Computed values

Measurements on BaTiO3 (phase not stated) find an electron affinity of 3.82 eV (conduction band minimum relative to vacuum). When the (10-13) surface of hexagonal BaTiO3 in P63/mmc is calculated with HSE06, as a correction to r2SCAN+rVV10 (remark: the crystal distorts in a learned potential), the HSE06 ionisation potential (IP) is 6.67 eV and the electron affinity χ calculated with HSE06 is 3.34 eV.
When the (001) face of Cu2Al2TeSe3 in C2 is calculated with HSE06, as a correction to r2SCAN+rVV10, the HSE06 ionisation potential (IP) is 5.80 eV and the electron affinity χ calculated with HSE06 is 3.69 eV.
We ran HSE06, as a correction to r2SCAN+rVV10 on the (0001) face of Tl2PbMo2O8 in R-3m (remark: the crystal distorts in a learned potential) and found that its HSE06 ionisation potential (IP) is 6.01 eV and its electron affinity χ calculated with HSE06 is 1.84 eV.
When the (11-20) face of ordered Hg0.2Cd0.8Te in R3m is calculated with HSE06, as a correction to r2SCAN+rVV10, the HSE06 ionisation potential (IP) is 5.51 eV and the electron affinity χ calculated with HSE06 is 4.38 eV.